[CCSD(T)//PBE0-D3(BJ)] the gas-phase reaction HfEt4 + NH3 → HfEt3(NH2) + C2H6 (remark: not checked against measurements; the barrier from the reactants' complex may be much higher): single-step enthalpy of the transition state relative to separated reactants at 298 K = 20.5 kJ mol⁻¹
[CCSD(T)//ωB97X-D3(BJ)] gaseous GaH(NH2)2, name: diamidohydridogallium (remark: not checked against measurements): adiabatic IP = 8.98 eV
[r2SCAN+rVV10] layered hexagonal (held flat) GaN with Ca on 16.7% of the cation sites and Ti on 16.7% of the cation sites, stress-free, one quasi-random Ga32Ca8Ti8N48 cell: mean Bader charge on Ga atoms = 1.66 e, mean Bader charge on Ca atoms = 1.43 e, mean Bader charge on Ti atoms = 2.05 e, mean Bader charge on N atoms = -1.69 e
[RPBE ΔSCF on r2SCAN+rVV10 geometries] adsorbate-free Ru(0001), O atom (bonded to C, and to Ru of the surface) of intact adsorbed tBuCOOH, coverage 0.99 per nm² (remark: its lab check passed, but had no case like this): O 1s binding energy (referenced to the Fermi level, calibrated to one measured line) = 532.09 eV
[HSE06 on r2SCAN geometries] amorphous oxide with a metal composition of In:Ga:Zn = 4:2:3, In atom (bonded to 6 O; 2.68 Å from the defect) at interstitial H (charge -1; as a hydroxyl; nearest metals Zn at 2.6 Å, In at 2.6 Å, In at 2.7 Å, Ga at 2.8 Å and Ga at 3.1 Å) (remark: such values missed their lab check, which had only other elements; a learned potential made the glass; it may ionize in a larger cell; metals trap two of the electrons, and in HSE06 such forms are almost never as stable as charge +1): C_Q (e²qQ/h) of ¹¹⁵In = 136 MHz
[transition-state theory on rev-vdW-DF2//r2SCAN+rVV10] amorphous Si3N4 with 4.3 NH2 and 4.3 NH per nm², carrying the product of Mo(C6H6)2 → Mo(C6H6)* + C6H6, reaction Mo(C6H6)* + H2 → MoH(C6H6)* + H* (with that H on an atom that held the fragment, with further changes of bonds), 1.16 nm² cell, gas at 10 Pa (remark: not checked against measurements; a lower path may exist; its edge-sharing tetrahedra may be unusually reactive; one patch of a glass that a learned potential made; other bonds change too; the precursor's own reaction is doubtful; the slab has a lower form): common logarithm of the rate coefficient for the reverse process (per second) at 250 °C = 2.4
[transition-state theory on rev-vdW-DF2//r2SCAN+rVV10] amorphous Al2O3 surface with an OH density of 7.2 nm⁻², reaction OctSH → C8H17S* + H* (by S-H scission; OctSH = 1-octanethiol), 2.22 nm² cell, gas at 10 Pa (remark: this method missed its lab check on sticking probabilities; one patch of a glass that a learned potential made; the product can fall back, so it assumes a further step that takes 1 s; the slab has a lower form; with estimated vibrations): log10 of the site-normalized net reaction rate in s⁻¹ at 150 °C, with competing channels neglected = -9.6, log10 of the site-normalized net reaction rate in s⁻¹ at 250 °C, with competing channels neglected = -10.9, log10 of the site-normalized net reaction rate in s⁻¹ at 350 °C, with competing channels neglected = -11.8, log10 of the site-normalized net reaction rate in s⁻¹ at 450 °C, with competing channels neglected = -12.4
[PBEsol on HSE06 geometries] Si, substitutional Cd dopant (Cd_Si), charge -1, spin 1/2, about Cs symmetry, nucleus: Si with 4 Si at 2.35 to 2.36 Å, 3.72 Å from the atom with the most spin (remark: sensitive to the k-mesh; the isotropic part lacks core polarization): ²⁹Si a_iso = -15.6 MHz, ²⁹Si anisotropic HFCC A_aniso (A∥ = A_iso + 2A_aniso) = -3.81 MHz